First-principles data

According to dielectric-dependent PBE0, amorphous HfSiO4 on Si (remark: a learned potential made the glass; this method failed its lab check) has a calculated insulator gap of 7.560 eV.

At the dielectric-dependent PBE0 level, the a-B0.9Pr0.1O1.5–GaN interface (remark: a learned potential made the glass; 4f levels left out) shows a calculated insulator gap of 9.089 eV.